Calculated properties

a-GeS2, reaction Ge-S + NH3 → Ge-NH2 + H-S of one molecule with one Ge-S bond, one typical site, d(Ge–S) = 2.21 Å, ∠Ge–S–Ge = 99°, attacked Ge coordination 4 S, leaving S coordination 2 Ge, molecule not yet present
functional: r²SCAN+rVV10
remark: a learned potential made the glass
Bader charge on the attacked Ge atom: 1.40 e
net atomic charge of the leaving S from Bader analysis: -0.69 e

non-crystalline Ga-Zn oxide of metal composition Ga:Zn = 1:1, O atom (neighbours Ga at 1.85 Å (which has 4 O), Ga at 1.91 Å (4 O), Zn at 2.11 Å (4 O); 1.55 Å from the defect) at an O vacancy (charge +2; the missing O was bonded to 2 Ga and 2 Zn; nearest metals Ga at 1.8 Å, Ga at 2.0 Å, Zn at 2.1 Å, Zn at 2.6 Å and Zn at 3.4 Å)
functional: HSE06 on r²SCAN geometries
remark: such values missed their lab check; a learned potential made the glass
¹⁷O NMR quadrupolar coupling parameter C_Q: 5.11 MHz
asymmetry parameter η of the electric field gradient tensor: 0.38

low-cristobalite SiO2(101) carrying 4.9 single (Q³) SiOH groups per 100 Å², reaction O-H* + ZrBr4 → O-ZrBr3* + HBr (first ligand exchange), calculated in a cell of 1.63 square nanometers
functional: HSE06-D3(BJ)//r²SCAN+rVV10
remark: r2SCAN+rVV10 missed its lab check on barriers
E_act (adsorbed reactants → TS): 0.71 eV
energy of the transition state with respect to the infinitely separated reactants: -0.52 eV
reverse activation barrier from an intermediate: 0.68 eV
overall kinetic barrier (largest E_later − E_earlier over all pairs of states, counting desorption): 0.71 eV

N diffusion along the coincidence interface of Ru(0001) with β-Si3N4(0001), 25:3 lattice match, 30° rotation, strains of 2.6% and 2.6% in Si3N4
functional: RPBE
remark: the same calculation in r2SCAN missed its lab check; an idealized interface
energy of substitutional N above the most favourable N configuration there: 1.34 eV
energy of the N interstitial relative to the lowest-energy N configuration there: 0.00 eV

CoSi2 (Fm-3m), added Ag atom, having taken the site of one Co, which it pushed off
functional: r2SCAN
q_Bader(Ag): -0.97 e
Ag magnetic moment: 0 μB
V_rel: 14.4 Å3
minimum Ag-Si distance: 2.49 angstrom

V_O defect in the interface region of SiO2 on GaN(1-100), d = 3.9 Å from interface 1 into a-SiO2, local coordination 2 × Si
functional: HSE06
remark: one site in one model
total spin magnetization in charge state +2: 0.00 μB
d(Si–Si), shortest across the vacancy in the +2 charge state: 3.95 angstrom

interstitial O in amorphous Ga-Zn-O with an Ga/Zn atomic ratio of 1/5, at a site where it rests at charge 0 as a peroxide ion, with O bonded to Ga at 1.93 Å, Zn at 2.03 Å, Zn at 2.18 Å, and O bonded to Zn at 2.07 Å, Ga at 2.25 Å
functional: HISS
remark: a learned potential made the glass; not checked against measurements, and a related check on crystals missed; a single hole may be bound too weakly; one site in one model; includes a lasting rearrangement of the glass
double acceptor level (-/2-) below Ec: 1.95 eV
double acceptor level (-/2-) above Ev: 1.45 eV

amorphous In-Zn oxide (In:Zn = 1:2), In atom (bonded to 5 O; 3.79 Å from the defect) at an O vacancy holding one H (charge -1; as H on metal; the missing O was bonded to 2 In and 2 Zn; nearest metals Zn at 1.9 Å, In at 2.1 Å, Zn at 2.4 Å, In at 2.5 Å and Zn at 2.9 Å)
functional: LAK on r²SCAN geometries
remark: such values missed their lab check, which had only other elements; a learned potential made the glass; it may ionize in a larger cell; metals trap two of the electrons, and in HSE06 such forms are almost never as stable as charge +1; includes a lasting rearrangement of the glass
¹¹⁵In C_Q: 151 MHz

c-BN, Mg_{B}-H_{i}, charge +1, spin 1/2, about Cs symmetry, nucleus: H with 1 N at 1.00 Å, part of the defect, 3.92 Å from the atom with the most spin
functional: PBEsol on HSE06 geometries
remark: probably depends on the cell's size
isotropic hyperfine constant a of the ¹H nucleus: -0.71 MHz
T(¹H) (A∥ = A_iso + 2T): 0.56 MHz
atomic spin population (Voronoi partitioning): 0.000 electrons

the first intermediate in the aqueous cleavage of the Si-H bond of Si-H at a corner of a ten-atom cage cut from silicon and capped with H, as on a (111) face (a cluster model of silicon) by water (helped by NH3), 3 further explicit waters, etchant at 1 mol/L, associative path; at this point: adduct
functional: B3LYP-D4/C-PCM
r(Si–H_leaving): 1.491 angstrom
internuclear separation R(Si–O) of the new bond: 1.798 angstrom
bond angle between the newly attached and departing groups: 97 degrees

Cl interstitial in amorphous InGaZnO4 (cooling rate 270 K/ps), site in which it sits as a chloride ion with charge -1, bond lengths Cl–Zn 2.38/2.40 Å and Cl–In 2.75 Å, Fermi level at E_CBM, μ_Cl = ½E_tot(Cl2)
functional: HISS
remark: a learned potential made the glass; not checked against measurements; one site in one model
formation energy in charge state -1: -1.51 eV

H-passivated Ge(001)-(2×1), reaction BCl3(g) + H* → BCl2* + HCl(g) (exchange with a surface group; the two bonds swap partners) at a surface Sn atom next to Ge, cell cross-section 2.56 nm² parallel to the surface
functional: transition-state theory on ωB97M-V//r²SCAN+rVV10
remark: not checked against measurements
log10 of the reaction rate per free site in s⁻¹ from the gas at 1 Torr and 300 °C: -9.9
log10 of the reaction rate per free site in s⁻¹ from the gas at 1 Torr and 400 °C: -8.0
log10 of the reaction rate per free site in s⁻¹ from the gas at 1 Torr and 500 °C: -6.6
log10 k_ads→TS (k in s⁻¹) at 300 °C: -1.0
log10 k_ads→TS (k in s⁻¹) at 400 °C: 1.1
log10 k_ads→TS (k in s⁻¹) at 500 °C: 2.7

Si–Ge bond oxidation in Si(GeH3)(OH)2-GeH3 (SiGe cluster model) by aqueous H2SO5, extra explicit H2O: 3, etchant: 1 M and preassociated, oxidation: multistep
functional: r²SCAN-D4/SMD//B3LYP-D4
remark: this method missed its lab check
relative Gibbs energy of the pre-reactive complex (25 °C, separated reactants as zero): 5.3 kJ/mol
ΔG at 25 °C from the separated reactants to the first transition state (Si–O bond formation with hydrogen transfer): 54.1 kJ/mol
Gibbs free energy of the intermediate (adduct) relative to the separated reactants at 25 °C: 39.4 kJ/mol
Gibbs energy of the second transition state relative to the separated reactants, Ge-O forms, Si-Ge breaks, O-O breaks and 2 H transfers, 25 °C: 43.4 kJ/mol
G_rel of the product complex (25 °C, reference: infinitely separated reactants): -460.9 kJ/mol

near-interface O vacancy with 2 N substituted for 2 O beside it, for amorphous Al2O3 on amorphous InGaZnO4, in the amorphous InGaZnO4, 2.4 Å away from interface 1
functional: HSE06
remark: one site in one model; the glass itself may hold the carrier; involves a charge at which two N have bonded as N2 or its anion; a nearby site is lower; a lower state of another sort isn't counted; the defect moves or rebonds away from this site; includes a wider rearrangement of the stack; this method missed its lab check
(+5/+4) charge transition level above the VBM of amorphous InGaZnO4: 1.91 eV

amorphous Ga2O3, Ga atom (bonded to 4 O and 1 H; to 5 O without the defect; 1.89 Å from the defect) at an O vacancy holding one H (charge -1; as H on metal; the missing O was bonded to 3 Ga; nearest metals Ga at 1.9 Å, Ga at 2.0 Å, Ga at 2.2 Å, Ga at 3.0 Å and Ga at 3.2 Å)
functional: HSE06 on r²SCAN geometries
remark: such values missed their lab check; a learned potential made the glass; metals trap two of the electrons
⁷¹Ga quadrupolar coupling constant C_Q: -19.5 MHz

reaction Co(acac)2(g) → Co(s) + 9/2 C(s) + 2 CO2(g) + 7/2 CH4(g), acac: acetylacetonate
functional: rev-vdW-DF2
remark: this method missed its lab check, putting depositions too far uphill
ZPE-uncorrected reaction energy (electronic energies only): -2.98 eV
thermodynamic driving force as ΔG of reaction at 200 °C, each gas at 1 bar: -6.06 eV
thermodynamic driving force as ΔG of reaction at 300 °C, each gas at 1 bar: -6.64 eV
thermodynamic driving force as ΔG of reaction at 400 °C, each gas at 1 bar: -7.20 eV

hexagonal MoC (P-6m2), vacancy-mediated migration of palladium, C-site substitutional–vacancy pair, vacancy also on the C site
functional: RPBE on r²SCAN geometries
remark: not checked against measurements; an upper bound; activation energies built on it missed their lab check
activation energy for migration within the (001) plane: 2.66 eV
upper-bound activation energy for migration in three dimensions: 4.13 eV
energy of the highest solute–vacancy exchange transition state above the lowest-energy solute–vacancy pair: 1.30 eV

C interstitial near the Al2O3/4H-SiC(0001) interface, interface 2, 4H-SiC(000-1) (C face) against a-Al2O3, site 0.5 Å into the Al2O3, nearest neighbours 1 C + 3 Si for charge +2 and 2 Al + 1 C + 1 Si for charge -4
functional: HSE06
remark: one site in one model; a metastable level; includes a wider rearrangement of the stack; involves a charge that breaks a bond of the interface's own; not converged with the cell's size; this method missed its lab check; includes rebonding
vertical (0 → -1) level relative to the valence band maximum of 4H-SiC: 3.52 eV
Franck-Condon shift in the final state of the 0 → -1 charge transition: 1.47 eV
configuration coordinate displacement ΔQ for the 0/-1 transition: 10.5 amu^½ Å

orthorhombic Cu3Al (Pmmn), isolated [010] nanowire with a diameter of 0.6 nm, made, repeat unit Al3Cu9 (12 atoms), axes chosen so that a is shorter than b
functional: PBEsol on rescaled r²SCAN geometries
remark: partly reconstructed from the ideal cut
g(EF), electronic density of states per atom at the Fermi level: 0.489 states/(eV atom)

non-crystalline Ga-Zn oxide of metal composition Ga:Zn = 5:1, Zn atom (bonded to 4 O; to 5 O without the defect; 2.26 Å from the defect) at an O vacancy (charge 0; the missing O was bonded to 2 Ga and 1 Zn; nearest metals Ga at 1.6 Å, Ga at 1.6 Å, Zn at 2.3 Å, Ga at 2.9 Å and Ga at 3.2 Å)
functional: LAK on r²SCAN geometries
remark: such values missed their lab check; a learned potential made the glass
⁶⁷Zn quadrupolar coupling constant C_Q: -14.4 MHz

the gas-phase dissociative electron attachment e⁻ + Ta(NEt)F3 → TaF3 + NEt⁻
functional: CCSD(T)//ωB97X-D3(BJ)
remark: not checked against measurements; spin-contaminated
0 K thermochemical limit for the reaction: 5.65 eV

tetragonal SrTiO3, Rh_{Ti} defect, charge 0, spin 1/2, about C1 symmetry, nucleus: O with 1 Rh at 1.94 Å, 1 Ti at 2.01 Å and 2 Sr at 2.64 to 2.66 Å, 1.94 Å from the atom with the most spin
functional: HSE06
remark: some of the distortion may be the host's own
principal component of A(¹⁷O) with the smallest absolute value: 7.74 MHz
¹⁷O HFC principal value Aii (second largest in magnitude): 9.16 MHz
¹⁷O principal hyperfine coupling constant (largest in magnitude): -36.8 MHz
core spin-polarisation contribution to A_iso(¹⁷O): 11.8 MHz

the reaction SiH3Br* → SiH2Br* + H* on Mo/Si-terminated tetragonal MoSi2(110)
functional: r²SCAN+rVV10//rev-vdW-DF2
remark: not checked against measurements
reaction energy for separately adsorbed reactants and products: 0.16 eV

surface reaction (CH3)3CNH2* → CH3C(CH2)(CH3)NH2* + H* on the (110) face of molybdenum with 1.1 preadsorbed C6H5CH3 per nm², 1.75 nm² of surface per periodic cell
functional: r²SCAN+rVV10//rev-vdW-DF2
remark: the same calculation in rev-vdW-DF2 missed its lab check on clean surfaces' barriers; the clean surface's cell may differ in width
ETS(covered) − ETS(clean), both relative to the gas phase: 0.22 eV